First-principles data

According to PET-OMAD-S (machine-learned potential), TaNbVN$_{3}$ in P3m1, No. 156 has a shear modulus (Hill average) of 208.5 GPa, a Young's modulus (Hill average) of 510.9 GPa, an elastic constant C11 of 561.2 GPa, an elastic constant C12 of 168.3 GPa, an elastic constant C13 of 152.8 GPa and an elastic constant C33 of 734.8 GPa.

According to r²SCAN+rVV10, ordered AlSe$_{0.5}$S$_{0.5}$ in P$\bar{6}$m2, No. 187 (remark: without LO-TO splitting) has a highest zone-center phonon of 483 cm-1.

At the HSE06@PBE level, Mg$_{2}$GeO$_{2}$S$_{2}$ in Cm, No. 8 shows a calculated smallest direct gap of 2.164 eV.

At the MACE-MPA-0 (machine-learned potential) level, B3Al3P5As in Pmm2 (remark: without LO-TO splitting) shows a highest zone-center phonon of 458 cm-1.

At the PBEsol level, Li$_{8}$S$_{3}$O in Pm$\bar{3}$m, No. 221 ((001)-plane biaxial strain: +2.25%) shows an energy relative to the unstrained cell of 4.519 meV/atom and a mean in-plane stress, positive in tension of 2.409 GPa.

At the PBEsol level, CaS3 in Pmm2 shows a lattice constant a of 4.175 Å, a lattice constant b of 5.143 Å, a lattice constant c of 3.887 Å, a density of 2.711 g/cm³ and a mean distance to the nearest neighbour of 2.468 Å.

According to PBEsol, fluorite-type CoSi2 in Fm-3m (+2% biaxial strain in the (001) plane) has a density of states within about 0.2 eV of the Fermi level of 0.350 states/eV per atom, a mean Fermi velocity of 7.282 10⁵ m/s, an energy relative to the unstrained cell of 7.257 meV/atom and a mean in-plane stress, positive in tension of 4.566 GPa.

At the PBE level, wurtzite CuCl in P63mc (-2% uniaxial strain along [11-20]) shows a calculated band gap of 0.6 eV. In experiments on unstrained CuCl (γ), the band gap is 3.4 eV (direct).

According to r2SCAN, In$_{5}$GaN$_{5}$Sb in P3m1, No. 156 has a volume of 18 Å³/atom.

According to GFN1-xTB (tight binding), WS$_{2}$ (tungsten disulphide) in P6$_{3}$/mmc, No. 194 ((0001)-plane biaxial strain: +3.6%) has an energy relative to the unstrained cell of 30.73 meV/atom and a mean in-plane stress, positive in tension of 7.569 GPa.

According to HSE06@PBE, ZnCl2 in R-3m (at 1.5 GPa) has a calculated band gap of 5.7 eV.

At the PBE0 level, HfSi$_{3}$C$_{4}$ in P$\bar{4}$m2, No. 115 shows a calculated band gap of 2.1 eV.